Computed values

With rev-vdW-DF2, we obtain for CCCC(ads) on NiSi(111) with Ni/Si termination a shortest C-Si distance (adsorbate C, surface Si) of 1.83 Å, a shortest C-Ni distance (adsorbate C, surface Ni) of 1.98 Å and a longest carbon-carbon bond length in the adsorbate of 1.46 Å.